Simulation summary

With rev-vdW-DF2, we obtain for the reaction Ni(CH3N(CH2)CH2CH2N(CH3)CH3)* → Ni* + CH3N(CH2)CH2CH2N(CH3)CH3* on Al-terminated Ni2Al3(10-11) (remark: the surface itself rearranges) a nickel-nitrogen distance in the activated complex (bond being broken) of 2.76 Å, a magnitude of the TS imaginary frequency with the slab atoms held fixed of 88 cm⁻¹, a q_Bader(ads) at the TS of -2.44 e and a ZPE correction to Ea,fwd of -0.02 eV.
Calculations on the reaction Ni(iPr-dad)2* → Ni(iPr-dad)* + iPr-dad* on Al/Ni-terminated NiAl(110) precovered with 7.3 CH3 per nm² (1.64 nm² cell, iPr-dad: 1,4-diisopropyl-1,4-diazabutadiene) with rev-vdW-DF2 yield a nickel-nitrogen distance in the activated complex (bond being broken) of 2.69 Å, a magnitude of the TS imaginary frequency with the slab atoms held fixed of 87 cm⁻¹, a q_Bader(ads) at the TS of 0.38 e and a ZPE correction to Ea,fwd of -0.05 eV.